First-principles data

formula; symmetry; functional; computed energy band gap [eV]
Mg2Hg4S3Se3; P3m1; BLYP; 0.0
trigonal Zn2SSe; P3m1, trigonal; GW (G₀W₀@PBEsol); 2.2